intermetallic MnFe2 (Fmmm), (001) biaxial strain, ε = -1.5%; GGA-PBE; net magnetic moment μ: 1.74 μB/atom
Sn4SSe3 (Pmmm); r2SCAN+rVV10; atomic volume: 26.2 A^3/atom
SnSi5 (P3m1); PET-OMat-S (machine-learned potential); c44: 41.91 GPa
wurtzite FH4N, (0001) biaxial strain, ε = -0.5%; PET-OMat-S (machine-learned potential); energy relative to the unstrained structure: 0.053 meV/atom; average in-plane stress (tensile positive): -0.157 GPa
SnSi2O6 (C222); GGA-PBE; electron effective mass: 0.64 m_0
gallium aluminum phosphide (GaAlP2) (R3m), P = 6 GPa; revPBE+D3(BJ) (remark: doubtful: the k-points may have missed a band edge, or a crossing of bands); electron effective mass: 0.37 m_0
Ta2W4CN5 (P3m1); r²SCAN; calculated E_g: 0.00 eV
KLiTaNbO6 (R3); GGA-PBE; electron effective mass: 2.36 m_0